* triclinic NiV$_2$(PO$_4$)$_3$ [P-1]: r2SCAN+U effective valence band density of states (300 K) 2.3e+20 per cm³, ΔE to next VB (same spin) 0.06 eV, absolute energy difference between the majority- and minority-spin VBMs 1.86 eV
* rhombohedral AgTi$_3$Se$_6$ [R-3]: r²SCAN unscreened intraband plasma energy 2.23 eV, lowest bare plasma energy over all polarisations 0.97 eV, position of the lowest plasmon resonance 6.51 eV, solar energy absorption of an opaque layer 63 %, T$_{vis}$ of a 10 nm film 53 %, width of the hyperbolic frequency range 0.00 eV
* monoclinic RbMgZnBr$_5$ [C2/c]: r2SCAN+rVV10 computed smallest direct band-gap energy E$_g$,dir 4.11 eV
* orthorhombic Ba$_3$PtAs$_4$ [Immm]: r2SCAN+rVV10 Ba 5p PDOS per atom integrated over occupied states 6.0, occupied Ba 5p band center relative to the Fermi level -13.86 eV, Pt 5d PDOS per atom integrated over occupied states 9.0, occupied Pt 5d band center relative to the Fermi level -3.52 eV, As 4s PDOS per atom integrated over occupied states 1.7, occupied As 4s band center relative to the Fermi level -10.89 eV
* KTl2SnBr6 [P21/c]: r2SCAN+rVV10 average Bader charge of K 0.84 e, average Bader charge of Tl 0.70 e, average Bader charge of Sn 1.46 e, average Bader charge of Br -0.62 e
* Li3Ag3ZnF8 [R-3m]: r²SCAN Li-site V$_{zz}$ -0.058 ×10²¹ V/m², Li quadrupolar asymmetry parameter η$_Q$ 0.86, magnitude of e²qQ/h at the Li site 0.056 MHz, highest Li NQR frequency 0.031 MHz, Ag-site V$_{zz}$ -6.07 ×10²¹ V/m², Ag quadrupolar asymmetry parameter η$_Q$ 0.65
* monoclinic WO$_2$IBr [Cc]: r2SCAN + spin-orbit coupling electronic band gap at the r2SCAN+SOC level 0.46 eV
* pyrochlore Tm$_2$V$_2$O$_7$: r2SCAN+U magnetic moment at the vanadium sites with 4f moments omitted 0.84 Bohr magnetons
* rhombohedral Ba$_3$LaYS$_6$ [R-3c]: r2SCAN+rVV10 m$_e$* 1.20 m_0
* monoclinic C$_6$H$_4$CuN$_6$O$_4$ [C2/m]: r2SCAN+rVV10 E$_{hull}$ 557 meV atom⁻¹, crystal binding energy relative to isolated atoms 4.75 eV/atom, density 1.95 g cm⁻³
* monoclinic AgTe$_4$Se$_7$ [Cm]: r2SCAN+rVV10 Bader volume averaged over Ag sites 19.2 Å3, Bader volume averaged over Te sites 26.3 Å3, Bader volume averaged over Se sites 29.0 Å3
* Mg2ScSbO6 [R3]: r²SCAN m* of holes parallel to the (001) plane 5.5 m_0, m$_h$* (∥ c) 4.2 m_0